Simulation summary

1. TiYNO$_{2}$ (I2$_{1}$2$_{1}$2$_{1}$), neutral v$_\text{Ti}$ center, calculated in a cell of 40 atoms: DFT-LDA total magnetic moment per cell 1.999 Bohr magnetons, largest atomic spin magnetic moment 0.415 Bohr magnetons